Q: What does ωB97M-V//ωB97X-D3(BJ) give for gaseous Zr(MeCp)2Me (name: methylbis(methylcyclopentadienyl)zirconium) (remark: not checked against measurements)?
A: The vertical ionization energy is 5.57 eV, the adiabatic ionization energy is 5.57 eV and the vertical electron affinity is 0.02 eV.

Task: estimate the harmonic transition-state theory on RPBE//rev-vdW-DF2 result for Al(CH3)2Br* dissociation to Al(CH3)2* + Br* on the Al3Sc(111) surface exposing both Al and Sc (remark: the saddle is mainly another motion than the bond's breaking).
Answer: log10 of the forward rate constant in s⁻¹ (200 °C) 10.2, log10 of the forward rate constant in s⁻¹ (300 °C) 10.6, log10 of the forward rate constant in s⁻¹ (400 °C) 10.9, log10 of the backward rate constant in s⁻¹ (300 °C, per site at unit coverages) 9.1 and log10 of the reaction probability per collision from the gas (300 °C) -2.1